DFT results

crystal	space group	method	average volume per atom [Å^3/atom]
PNO5	I-4, no. 82	r2SCAN+rVV10	13.2